Calculated properties

Calculations on an O atom (bonded to 1 In, 1 Ga and 1 Zn; to 2 In, 1 Ga and 1 Zn without the defect; 1.85 Å from the defect) at interstitial H (charge -1; as a hydroxyl; nearest metals Zn at 2.3 Å, In at 2.5 Å, In at 2.6 Å, In at 2.7 Å and In at 2.9 Å) in amorphous InGaZnO4 cooled from the melt at 270 K/ps with LAK on r2SCAN geometries (remark: such values missed their lab check; a learned potential made the glass; metals trap two of the electrons, and in HSE06 such forms are almost never as stable as charge +1) yield a ¹⁷O quadrupolar coupling constant C_Q of 4.13 MHz. Calculations on an O atom (bonded to 2 In and 1 Ga; 3.87 Å from the defect) at an O vacancy (charge 0; the missing O was bonded to 2 In and 2 Zn; nearest metals In at 1.3 Å, In at 1.8 Å, Zn at 2.3 Å, Zn at 2.7 Å and Ga at 3.5 Å) in amorphous In-Ga-Zn oxide (In:Ga:Zn = 2:1:1) with LAK on r2SCAN geometries (remark: such values missed their lab check; a learned potential made the glass; includes a lasting rearrangement of the glass) yield a ¹⁷O quadrupolar coupling constant C_Q of 5.24 MHz. Calculations on an O atom (bonded to 3 In; 3.66 Å from the defect) at an O vacancy (charge 0; the missing O was bonded to 3 In; nearest metals In at 1.3 Å, In at 1.9 Å, In at 2.5 Å, In at 3.6 Å and In at 3.6 Å) in amorphous In-Ga-Zn-O (In:Ga:Zn = 10:1:1) with DFT (r2SCAN) (remark: such values missed their lab check; a learned potential made the glass; includes a lasting rearrangement of the glass) yield a ¹⁷O quadrupolar coupling constant C_Q of 4.26 MHz and a η (EFG) of 0.54. Calculations on an O atom (bonded to 1 In and 3 Ga at 1.90 to 2.26 Å) in amorphous oxide of In and Ga in the atomic ratio 1:1 (pristine, quenched model 1) with HSE06 on r2SCAN geometries (remark: such values missed their lab check; a learned potential made the glass) yield a ¹⁷O quadrupolar coupling constant C_Q of -3.62 MHz. Calculations on an O atom (bonded to 1 In and 3 Zn at 1.95 to 2.25 Å) in amorphous In-Ga-Zn-O (In:Ga:Zn = 3:1:2) (pristine, quenched model 1) with HSE06 on r2SCAN geometries (remark: such values missed their lab check; a learned potential made the glass) yield a ¹⁷O quadrupolar coupling constant C_Q of 1.55 MHz. Calculations on an O atom (bonded to 3 Ga and 1 Zn at 1.96 to 2.09 Å) in amorphous oxide of Ga and Zn in the atomic ratio 1:1 (pristine, quenched model 2) with DFT (r2SCAN) (remark: such values missed their lab check; a learned potential made the glass) yield a ¹⁷O quadrupolar coupling constant C_Q of 2.19 MHz and a η (EFG) of 0.39. With DFT (r2SCAN), we obtain for an O atom (bonded to 1 Ga and 2 Zn; 3.46 Å from the defect) at an O vacancy holding one H (charge -1; as H on metal; the missing O was bonded to 1 In and 3 Zn; nearest metals Zn at 1.6 Å, Zn at 1.8 Å, In at 2.0 Å, Zn at 2.1 Å and Zn at 3.5 Å) in amorphous In-Ga-Zn-O (In:Ga:Zn = 1:1:4) (remark: such values missed their lab check; a learned potential made the glass; it may ionize in a larger cell; metals trap two of the electrons, and in HSE06 such forms are almost never as stable as charge +1) a ¹⁷O quadrupolar coupling constant C_Q of 5.01 MHz and a η (EFG) of 0.73. With DFT (r2SCAN), we obtain for an O atom (bonded to 2 In and 1 Ga; 2.96 Å from the defect) at an O vacancy holding two H (charge +2; as one H on metal and a hydroxyl; the missing O was bonded to 3 In and 1 Zn; nearest metals In at 2.1 Å, In at 2.1 Å, In at 2.6 Å, Zn at 2.7 Å and In at 3.6 Å) in amorphous In-Ga-Zn-O (In:Ga:Zn = 5:1:3) (remark: such values missed their lab check; a learned potential made the glass; includes a lasting rearrangement of the glass) a ¹⁷O quadrupolar coupling constant C_Q of 4.47 MHz and a η (EFG) of 0.49. Calculations on an O atom (bonded to 2 Ga and 1 Zn; 2.81 Å from the defect) at an O vacancy holding one H (charge +1; as H on metal; the missing O was bonded to 2 Ga and 1 Zn; nearest metals Ga at 2.0 Å, Ga at 2.0 Å, Zn at 2.9 Å, Ga at 3.2 Å and Ga at 3.3 Å) in amorphous In-Ga-Zn-O (In:Ga:Zn = 1:3:2) with DFT (r2SCAN) (remark: such values missed their lab check; a learned potential made the glass) yield a ¹⁷O quadrupolar coupling constant C_Q of 5.43 MHz and a η (EFG) of 0.61. Calculations on an O atom (bonded to 2 In and 1 Ga; 2.52 Å from the defect) at an O vacancy holding one H (charge -1; as H on metal; the missing O was bonded to 2 In and 1 Zn; nearest metals Ga at 1.1 Å, Zn at 1.8 Å, Zn at 2.0 Å, In at 3.3 Å and Zn at 3.4 Å) in amorphous In-Ga-Zn-O (In:Ga:Zn = 3:1:1) with HSE06 on r2SCAN geometries (remark: such values missed their lab check; a learned potential made the glass; it may ionize in a larger cell; metals trap two of the electrons, and in HSE06 such forms are almost never as stable as charge +1) yield a ¹⁷O quadrupolar coupling constant C_Q of 5.42 MHz. With LAK on r2SCAN geometries, we obtain for an O atom (bonded to 3 In at 2.05 to 2.17 Å) in amorphous In-Zn oxide (In:Zn = 5:1) (defect-free, quenched sample 2) (remark: such values missed their lab check; a learned potential made the glass) a ¹⁷O quadrupolar coupling constant C_Q of 4.81 MHz. Calculations on an O atom (bonded to 1 In and 2 Ga at 1.89 to 2.07 Å) in amorphous In-Ga-Zn-O (In:Ga:Zn = 2:2:1) (pristine, quenched model 5) with HSE06 on r2SCAN geometries (remark: such values missed their lab check; a learned potential made the glass) yield a ¹⁷O quadrupolar coupling constant C_Q of 3.61 MHz. With HSE06 on r2SCAN geometries, we obtain for an O atom (bonded to 1 In, 1 Ga and 2 Zn at 1.91 to 2.21 Å) in amorphous In-Ga-Zn-O (In:Ga:Zn = 1:1:2) (pristine, quenched model 1) (remark: such values missed their lab check; a learned potential made the glass; the sign means little, as η is near 1) a ¹⁷O quadrupolar coupling constant C_Q of -2.13 MHz. With LAK on r2SCAN geometries, we obtain for an O atom (bonded to 3 In at 2.10 to 2.15 Å) in amorphous In-Ga-Zn-O (In:Ga:Zn = 3:2:1) (pristine, quenched model 2) (remark: such values missed their lab check; a learned potential made the glass) a ¹⁷O quadrupolar coupling constant C_Q of 4.16 MHz. Calculations on an O atom (bonded to 4 In at 2.16 to 2.28 Å) in amorphous In2O3 (defect-free, quenched sample 2) with r2SCAN with semicore states (remark: such values missed their lab check; a learned potential made the glass) yield a ¹⁷O quadrupolar coupling constant C_Q of -2.84 MHz. Calculations on an O atom (bonded to 2 In and 1 Ga at 1.90 to 2.04 Å) in amorphous In-Ga oxide (In:Ga = 2:1) (defect-free, quenched sample 1) with DFT (r2SCAN) (remark: such values missed their lab check; a learned potential made the glass) yield a ¹⁷O quadrupolar coupling constant C_Q of 5.13 MHz and a η (EFG) of 0.29.